[LDA] CsRbZrCl6 (cesium rubidium zirconium chloride) (space group F-43m) (remark: doubtful: it includes the strain energy of another functional's geometry): formation energy referenced to the Fm-3m phases of Rb2ZrCl6 and Cs2ZrCl6 = 2.170 meV/atom
[PBE] Rb8Se3S (space group Pm-3m): conduction-band effective mass = 0.32 m0
[PBE] InGa4P4Sb (space group Cm), neutral In-on-P antisite (site 2 of 4), 30-atom cell, from the pure elements (remark: doubtful): defect formation enthalpy ΔHf = 2.4 eV
[r²SCAN] MgTaNbO6 (magnesium tantalum niobium oxide) (space group P-421m), (101) slab, 8.4 Å film: CBM depth below vacuum = 4.8 eV
[PBEsol] WMoSi4 (tungsten molybdenum silicide) (space group Cmmm): density of states within about 0.2 eV of the Fermi energy = 0.085 states/eV per atom, isotropic shear modulus μ (Hill approximation) = 195.3 GPa, E_Hill = 455.2 GPa, Poisson's ratio (Voigt–Reuss–Hill average) = 0.165, longitudinal sound velocity vl (polycrystalline) = 7.735 km/s, polycrystalline transverse sound velocity = 4.899 km/s
[rVV10] SnGe3SSe3 (space group Pm), germanium-site gallium (Ga_Ge) (next to 1 S and 2 Se), 1 in 12 (remark: doubtful): ΔE_sub = 0.3 eV
[r²SCAN+D3(BJ)] Ga2SeS (space group Cm) (remark: doubtful): conduction-band effective mass = 0.44 m0
[revPBE+D3(BJ)] AlIn3P2O10 (space group P1) (remark: doubtful): harmonic mean of the directional hole effective masses = 2.766 m0
[LDA] TiSi2-type titanium digermanide, (100) slab, 6.3 Å film: work function = 4.3 eV
[PET-MAD-S 1.6 (machine-learned potential)] titanium monoselenide (space group Pnma), (001) slab, 12.5 Å film: surface energy per unit area = 1.0 J m⁻²
[PBEsol+D3] ZnHgSeTe (space group P3m1), neutral interstitial mercury (Hg_i), 36-atom cell: calculated energy gap between occupied and unoccupied states = 0.000 eV
[PBEsol] TiRu2Cu (space group P4/mmm), (110) surface, 4.3 Å film: avg. NN distance rNN = 2.524 Å, film thickness (nucleus to nucleus) = 2.881 Å, minimum interatomic distance = 2.517 Å
[LDA+U] CdZn5O6 (cadmium zinc oxide) (space group P3m1), zinc-site silver (Ag_Zn) (site 2 of 5), 1 in 20 (remark: doubtful): cell spin magnetic moment = 0.000 μ_B, highest spin moment of any atom = 0.000 μ_B
[PBEsol] SrHfRu4Si4 (space group C2/m) (remark: without LO-TO splitting): maximum zone-center phonon frequency (no LO-TO splitting) = 430 1/cm
[PBE+D3(BJ)] Mo3WS2Se6 (space group P3m1), neutral interstitial selenium (Se_i), 36-atom cell: maximum change in position of a host atom = 1.414 Å
[r²SCAN+D3(BJ)-ATM] corundum V2O3 (space group R-3c), (0001) surface, 4.7 Å film: density of states within about 0.2 eV of the Fermi energy = 0.580 states/eV per atom
[PBE] MnNi2Ge2 (manganese nickel germanide) (space group Cmcm), (001) slab, 5.0 Å film: surface energy per unit area = 0.9 J m⁻²
[PBEsol] ZrTiO4 (space group C2/m), (100) surface, 10.1 Å film: CBM depth below vacuum = 4.0 eV
[GFN1-xTB (tight binding)] In4P3Sb (space group I-42m): isotropic shear modulus μ (Hill approximation) = 18.35 GPa, E_Hill = 50.18 GPa, c11 = 80.49 GPa, c12 = 54.55 GPa, c13 = 54.62 GPa, c33 = 78.53 GPa
[LDA] θ-alumina, (001) slab, 11.0 Å film: ionization potential (IP) = 6.9 eV
[PBE] WNbCN (space group Pmm2): density of states within about 0.4 eV of the Fermi energy = 0.127 states/eV per atom
[GLLB-SC] Si2CN4 (space group Aea2), (100) slab, 8.3 Å film: calculated direct gap Eg,dir = 6.572 eV
[MACE-MPA-0 (machine-learned potential)] rocksalt lutetium monosulfide (space group Fm-3m), (110) slab, 5.6 Å film: surface energy per unit area = 0.9 J m⁻²
[HSE06@PBE] Pb2MoWO8 (lead molybdenum tungsten oxide) (space group I-4): calculated largest energy gap near the Fermi level = 4.050 eV, calculated energy gap between occupied and unoccupied states = 4.050 eV